Computed values

r²SCAN predicts that Sr8GaRh3O16 (I-42m, No. 121) has a states at the Fermi level of 0.38 per eV per atom.
r²SCAN gives LaMg4Ir (Pmma, No. 51) (remark: metallic, and in good metals electrons carry most of the heat) a bulk over shear modulus of 1.98, a longitudinal sound speed of 4.11 km/s, a transverse sound speed of 2.26 km/s, a mean sound speed of 2.52 km/s, a Debye temperature of 262 K and a minimum lattice thermal conductivity of 0.59 W/(m K).
r²SCAN gives AcMgHgH (P4/nmm) a mean Bader basin volume (Ac) of 26.7 Å³, a mean Bader basin volume (Mg) of 9.5 Å³, a mean Bader basin volume (Hg) of 44.3 Å³ and a mean Bader basin volume (H) of 10.0 Å³.
r2SCAN shifted to the HSE06 gap gives palladium selenite (Pnma, No. 62) a refractive index at 589 nm (along a) of 2.37, a refractive index at 589 nm (along b) of 2.55 and a refractive index at 589 nm (along c) of 2.19.
r²SCAN predicts that ZrCrAl6 (P4/mmm, No. 123) has a mean Bader basin volume (Zr) of 16.3 Å³, a mean Bader basin volume (Cr) of 15.8 Å³ and a mean Bader basin volume (Al) of 16.1 Å³.
r²SCAN predicts that La2MgPd4Zn3 (P-4m2) has an interband ε2 (0.5 eV) of 97, an interband ε2 (0.75 eV) of 68, an interband ε2 (1 eV) of 39, an interband ε2 (1.25 eV) of 22, an interband ε2 (1.5 eV) of 18 and an interband ε2 (2 eV) of 11.
r²SCAN gives LaIr2Si4 (Pnma, No. 62) an electrons per atom (filled shells, Si 3p) of 2.6 and a band centre from the Fermi level (filled shells, Si 3p) of -4.14 eV.
r²SCAN predicts that Ti2SiP3 (P-4m2, No. 115) has a nearest neighbours (Si–P) of 2.37 Å and a nearest neighbours (Ti–P) of 2.57 Å.
r²SCAN predicts that CsZn3F9 (P6/mmm, No. 191) has a plasma frequency of 2.63 eV, a rms Fermi velocity of 3.20 ×10⁵ m/s, a resistivity times mean free path of 23.2 ×10⁻¹⁶ Ω m², a lowest plasma frequency of 2.38 eV, a highest plasma frequency of 3.09 eV and a resistivity times mean free path along best axis of 17.0 ×10⁻¹⁶ Ω m².
r²SCAN predicts that Sr2Pt3Sn (R-3m, No. 166) has an interband ε2 (0.5 eV) of 77, an interband ε2 (0.75 eV) of 49, an interband ε2 (1 eV) of 33, an interband ε2 (1.25 eV) of 26, an interband ε2 (1.5 eV) of 17 and an interband ε2 (2 eV) of 12.
r²SCAN predicts that GaPu3S6 (Cmc21, No. 36) has an other spins edge below the valence band top of 1.31 eV and an other spins edge above the conduction band bottom of 1.11 eV.
r²SCAN predicts that CrCoP2 (P21/m) has a bulk modulus of 126 GPa.
r²SCAN gives Sr3Pd4Zn4 (Immm) a plasma frequency of 4.18 eV, a rms Fermi velocity of 6.32 ×10⁵ m/s, a resistivity times mean free path of 18.7 ×10⁻¹⁶ Ω m², a lowest plasma frequency of 3.57 eV, a highest plasma frequency of 4.67 eV and a resistivity times mean free path along best axis of 14.5 ×10⁻¹⁶ Ω m².
r2SCAN+U+rVV10 predicts that α-cobalt(II) iodide has a shear modulus of 12.0 GPa, a Young's modulus of 30.4 GPa, a Poisson ratio of 0.27, a density of 5.53 g/cm³, a hydrostatic bulk modulus of 19.2 GPa and a universal anisotropy index of 2.3. Experimentally, CoI2 (P-3m1) has a density of 5.68 g/cm³ (288 to 298 K).
r2SCAN+rVV10 predicts that C7H19Cl2N3OPtS (Cc, No. 9) has an electrons per atom (filled shells, N 2p) of 3.5, a band centre from the valence band top (filled shells, N 2p) of -4.58 eV, an electrons per atom (filled shells, H 1s) of 0.6, a band centre from the valence band top (filled shells, H 1s) of -5.63 eV, an electrons per atom (filled shells, Pt 5d) of 8.6 and a band centre from the valence band top (filled shells, Pt 5d) of -2.13 eV.
r2SCAN+rVV10 gives TiW2Se2S4 (P3m1) a states at Fermi level with spin-orbit coupling of 0.07 per eV per atom.
r²SCAN gives the 119Sn Mössbauer spectrum of Sc12Cu5Sn (Immm, No. 71) an isomer shift against CaSnO3 or SnO2 (Sn) of 1.63 mm/s, a quadrupole splitting (Sn) of -0.53 mm/s, a field gradient Vzz (Sn) of 5.94 ×10²¹ V/m² and a field gradient's asymmetry (Sn) of 0.66.
r²SCAN predicts that Y3IrIn3Si2 (P-62m, No. 189) has a mean Bader basin volume (Y) of 16.3 Å³, a mean Bader basin volume (Ir) of 26.2 Å³, a mean Bader basin volume (In) of 21.3 Å³ and a mean Bader basin volume (Si) of 27.7 Å³.
r2SCAN+rVV10 predicts that BaGdAgTe2Se (Cmcm, No. 63) has a distance to the next valence band of its spin of 0.01 eV.
r²SCAN gives CeNi2Al3 (P6/mmm, No. 191) (remark: metallic, and in good metals electrons carry most of the heat) a bulk over shear modulus of 1.48, a longitudinal sound speed of 6.13 km/s, a transverse sound speed of 3.65 km/s, a mean sound speed of 4.04 km/s, a Debye temperature of 476 K and a minimum lattice thermal conductivity of 1.2 W/(m K).
r²SCAN gives hcp osmium a wavelength (dip in reflectance) of 580 nm and a reflectance (dip in reflectance) of 47 %.
r²SCAN predicts that Au3Al (Immm, No. 71) has a shear modulus of 27.8 GPa, a Young's modulus of 78.0 GPa, a Poisson ratio of 0.40, a density of 15.2 g/cm³, a hydrostatic bulk modulus of 131 GPa and a universal anisotropy index of 2.8.
r²SCAN predicts that Zn2Te2O7 (P1) has an electrons per atom (filled shells, O 2p) of 5.1 and a band centre from the valence band top (filled shells, O 2p) of -2.89 eV.
r2SCAN shifted to the HSE06 gap gives Tl2Cr2TeS6 (C2/m, No. 12) a refractive index at 589 nm (at 37° from c) of 2.94, a refractive index at 589 nm (along b) of 3.20 and a refractive index at 589 nm (at 23° from a) of 3.39.